Calculated properties

HSE06 gives interstitial hydrogen in amorphous indium gallium zinc oxide (In:Ga:Zn = 2:1:2) (structure 2, 161 atoms per cell, EF = EC, μ = ½E(H2)) (remark: a learned potential made the glass; the activation energy is too high, to judge by measurements) a lowest formation energy plus long-range migration barrier (charge +1) of 0.17 eV.

HISS predicts that interstitial hydrogen in amorphous indium silicon oxide (In:Si = 5:1) (structure 6, 155 atoms per cell, EF = EC, μ = ½E(H2)) (remark: a learned potential made the glass; the activation energy is too high, to judge by measurements on In-Ga-Zn oxides) has a lowest formation energy plus long-range migration barrier (charge +1) of 0.52 eV.